DFT (PBEsol) predicts that Cr2Ru3Rh3Zn4 in Pmmm, no. 47 ((2+2) SL) has a mean distance from Ru to its 8 nearest neighbours of 2.560 Å.